Calculations on tetragonal RuFe2AlC (P4/mmm, no. 123) (up-up-down magnetic order) with r2SCAN (remark: doubtful) yield a ΔE vs. the FM-start solution of -3.979 meV per Fe atom.
Calculations on tetragonal VAg6In (P4/mmm, no. 123) with r²SCAN+SOC (remark: not the ground state) yield a magnetic moment per atom of 0.41 μ_B/atom.
Calculations on tetragonal CO2 (P4_2/mnm, no. 136) (at 4 gigapascals) with DSH (remark: doubtful: the result may have an error that comes from the set-up or the analysis) yield a strong-absorption onset (α = 10 μm⁻¹) of 13.07 eV, a 589 nm reflectivity of 3.818 %, a real refractive index (589 nm) of 1.486 and a real refractive index (193 nm) of 1.547. As measured, CO2 (solid, Pa-3) at ambient pressure has a refractive index of 1.41 (at 589 nm).
With r2SCAN, we obtain for trigonal ordered V3Te0.5Se0.5 (P3, no. 143) (at 3 gigapascals) an electronic DOS in a window of about ±0.4 eV centered on the Fermi energy of 0.583 states/eV per atom.
Calculations on monoclinic BaAl4O7 (C2/c, no. 15) (+2.4% uniaxial deformation along [001]) with MACE-MPA-0 (machine-learned potential) yield a mean atomic volume of 14.5 Å³/atom.
With vdW-DF-cx, we obtain for triclinic SiSbTe3 (P1, no. 1) an electronic DOS in a window of about ±0.4 eV centered on the Fermi energy of 0.371 states/eV per atom.
With LDA, we obtain for rhombohedral Ta3Nb4 (R3m, no. 160) (remark: doubtful: it includes the strain energy of another functional's geometry) an E_form of 0.02 eV/atom.
With HSE06, we obtain for orthorhombic IrIn2 (Fddd, no. 70) (-2.25% uniaxial deformation along [100], cell otherwise fixed) a calculated E_g of 0.00 eV.
With r²SCAN+D3(BJ), we obtain for monoclinic Se (C2/c, no. 15) (ε_biax = +0.5% in the (001) plane) an a-axis length of 20.41 Å, a b-axis lattice constant of 10.32 Å, a c-axis length of 9.129 Å, a mass density of 4.433 g cm⁻³, an average nearest-neighbor distance of 2.347 Å and a distance from selenium to the closest atom in its first coordination shell of 2.338 Å. When unstrained Se (hexagonal, P3121) is measured, the density is 4.8 g/cm³ (300 K).
Calculations on Ge4S3Se (Pmm2) with r²SCAN+rVV10 yield an E_form of -0.23 eV/atom.
With PBEsol, we obtain for stannite Cu2ZnSiTe4 (I-42m, no. 121) (ε_biax = +2.4% in the (001) plane) (remark: doubtful: the gap is so narrow that the bands may be crossed or inverted) a calculated E_g^dir of 0.083 eV. Measurements on unstrained Cu2ZnSiTe4 (tetragonal, I-42m) find a band gap of 1.47 eV.
Calculations on tetragonal CrCu2ZnN (P4/mmm, no. 123) (-4.5% biaxial (001) strain at constant perpendicular cell length) with HSE06 yield a calculated E_g of 0.00 eV.
Calculations on cubic Sr6N2BiSb (Fm-3m, no. 225) with PBEsol yield a mean atomic volume of 27.5 Å³/atom.
Calculations on orthorhombic LiCuAg2Cl4 (Pmm2, no. 25) with PET-OMat-S+D3(BJ) (machine-learned potential) yield a mean atomic volume of 22.2 Å³/atom.
Calculations on cubic Mn2GaS4 (Fd-3m, no. 227) with r2SCAN (remark: not the ground state) yield a mean atomic volume of 19.0 Å³/atom.
Calculations on rhombohedral PbZrPI (R3m, no. 160) with MS0 yield an E_form of -0.50 eV/atom.